{"compound": "a-HfO2 with OH coverage of 6.7 nm⁻²", "system": "surface Hf atom (bonded to 6 O; 1.7 Å below the adsorbate-free surface's top heavy atom) beside the adsorbed product of the step O-H* + O-Hf(NEtMe)3* → (O)2Hf(NEtMe)2* + HNEtMe (earlier: Hf(NEtMe)4 binds at O-H and loses NEtMe as HNEtMe), θ = 0.84 nm⁻²", "method": "PBEsol ΔSCF on r2SCAN+rVV10 geometries", "remark": "its lab check passed, but had no case like this; one small patch, and a learned potential made the glass; the product may have lower forms; less sure for a transition metal in a compound", "hafnium 4f7/2 core-electron binding energy shift (ΔCEBE) from the same level in the substrate [eV]": -0.04}